Computed values

1. Ge4Te3S, sheet: SCAN (remark: doubtful: it includes the strain energy of another functional's geometry) mixing enthalpy ΔH$_{mix}$ with respect to GeS and GeTe in the same 2D structure 22.11 meV atom⁻¹